| crystal | symmetry | functional | result |
|---|---|---|---|
| BaLa2Sc2O7 | P42/mnm | r2SCAN | average net Bader charge per Ba atom 1.55 e; average net Bader charge per La atom 2.10 e; average net Bader charge per Sc atom 2.06 e; average net Bader charge per O atom -1.41 e |
| TlSiF5 | Imm2 | r2SCAN | average net Bader charge per Tl atom 0.94 e; average net Bader charge per Si atom 3.40 e; average net Bader charge per F atom -0.87 e |
| Sc2PtSe | Cmcm | r2SCAN | average net Bader charge per Sc atom 1.67 e; average net Bader charge per Pt atom -1.90 e; average net Bader charge per Se atom -1.43 e |
| RbNaUBr6 | P-31c | r²SCAN+U | average net Bader charge per Rb atom 0.88 e; average net Bader charge per Na atom 0.88 e; average net Bader charge per U atom 2.28 e; average net Bader charge per Br atom -0.67 e |